First-principles data

WOF4 (tungsten oxide tetrafluoride) in I4 was studied in vdW-DF2, where its lowest zone-center optical phonon frequency (negative if imaginary) equals 100.1 1/cm.
Mg6ZrS8 in Fm-3m was studied in DFT-PBEsol, where its lowest zone-center optical phonon frequency (negative if imaginary) equals 86.94 1/cm, its average high-frequency dielectric constant equals 6.184, its lattice thermal conductivity (κ_xx + κ_yy + κ_zz)/3 at 300 K equals 3.838 W/m-K, its direction-averaged lattice contribution to the thermal conductivity at 300 K with every element isotopically pure equals 3.885 W/m-K, its directionally averaged long-wavelength refractive index equals 2.487 and its birefringence Δn (n_e − n_o) equals 0.000.
Be2Cd2STe3 in Pmm2 was studied in PET-MAD-S 1.6 (machine-learned potential), where its lowest zone-center optical phonon frequency (negative if imaginary) equals 29.63 1/cm.
rocksaline MgMoN2 (+3% (10-10) biaxial strain) was studied in vdW-DF3-opt1, where its lowest zone-center optical phonon frequency (negative if imaginary) equals 104.5 1/cm.
BeZn3O4 in P-4m2 was studied in DFT-PBEsol, where its lowest zone-center optical phonon frequency (negative if imaginary) equals 94.25 1/cm.
ScIn5N6 in P-4m2 was studied in DFT-PBEsol, where its lowest zone-center optical phonon frequency (negative if imaginary) equals 66.45 1/cm.
Within DFT-r2SCAN, A-type gadolinium(III) oxide (-1.2% (10-10) biaxial strain) is found to have a lowest zone-center optical phonon frequency (negative if imaginary) of 105.7 1/cm.
MgHfF6 in Fm-3m was studied in DFT-PBEsol, where its lowest zone-center optical phonon frequency (negative if imaginary) equals 24.84 1/cm, its average high-frequency dielectric constant equals 2.007, its directionally averaged long-wavelength refractive index equals 1.417 and its birefringence Δn (n_e − n_o) equals 0.000.
Within HSE06+D3(BJ), ZrSn2S4Se2 in P3m1 (pressure: 4 GPa) is found to have a lowest zone-center optical phonon frequency (negative if imaginary) of 37.95 1/cm.
MgZnSSe in P-4m2 (+2% (001) biaxial strain) was studied in r2SCAN+D4, where its lowest zone-center optical phonon frequency (negative if imaginary) equals 59.37 1/cm, its average high-frequency dielectric constant equals 4.902, its directionally averaged long-wavelength refractive index equals 2.214 and its birefringence Δn (n_e − n_o) equals -0.052.
Within DFT-r2SCAN, L21 ZrPd2Al (+1% (001) biaxial strain) is found to have a lowest zone-center optical phonon frequency (negative if imaginary) of 62.71 1/cm.
Within DFT-HSE06, LiPtIn2 in Fm-3m is found to have a lowest zone-center optical phonon frequency (negative if imaginary) of 111.6 1/cm.
BiSAt in P21/m (ε_[100] = +1.5%, uniaxial) was studied in HSE06+D3(BJ), where its lowest zone-center optical phonon frequency (negative if imaginary) equals 40.77 1/cm.
Ga4AlSb3As2 in Imm2 was studied in DFT-PBEsol, where its lowest zone-center optical phonon frequency (negative if imaginary) equals 47.54 1/cm.
3C-carborundum (+0.5% (110) biaxial strain) was studied in DFT-PBEsol, where its lowest zone-center optical phonon frequency (negative if imaginary) equals 774.9 1/cm.
CaAuAs in P-6m2 (ε_[1-100] = +4.5%, uniaxial) was studied in PET-MAD-S 1.6 (machine-learned potential), where its lowest zone-center optical phonon frequency (negative if imaginary) equals 51.86 1/cm.